r²SCAN predicts that a Ga atom (bonded to 4 O; 3.67 Å from the defect) at an O vacancy holding two H (charge +2; as one H on metal and a hydroxyl; the missing O was bonded to 2 In and 2 Zn; nearest metals Zn at 1.7 Å, Zn at 1.9 Å, In at 2.9 Å, In at 3.4 Å and Ga at 3.5 Å) in amorphous phase of InGaZnO₄ (270 K/ps quench) (remark: such values missed their lab check; a learned potential made the glass; includes a lasting rearrangement of the glass) has a quadrupole coupling C_Q of ⁷¹Ga of -18.5 MHz and a field-gradient asymmetry η of 0.83.